Crystal & System & Functional & Result \\
\hline
aluminum nitride & Ti–Ge complex (Ti_Al–Ge_Al), -1 charge state, S = 1/2, symmetry close to Cs & r2SCAN on HSE06 geometries & total spin population on the Al atoms 0.06 electrons; total spin population on the Ge atoms 0.04 electrons; total spin population on the N atoms 0.10 electrons; total spin population on the Ti atoms 0.80 electrons \\
α-aluminum oxide & O–La complex (O_i–La_Al), +2 charge state, S = 1, near-C1 symmetry & DD-PBE0 on HSE06 geometries & total spin population on the Al atoms -0.02 electrons; total spin population on the La atoms 0.02 electrons; total spin population on the O atoms 2.00 electrons \\